When randomly placed Ga atoms on Ir sites in Ir [Fm-3m] (12.0 per 100 lattice sites) is calculated with DFT (PBEsol), the minimum Ga–Ga nearest-neighbor distance is 2.72 angstrom, the minimum interatomic distance r$_{min}$ for Ga-Ir pairs is 2.61 angstrom and the minimum Ir–Ir nearest-neighbor distance is 2.65 angstrom.